Computed values

## AuLa2Ge(110) surface (Fm-3m), 10.5 Å film
DFT-r2SCAN results
E_surf: 0.76 J/m²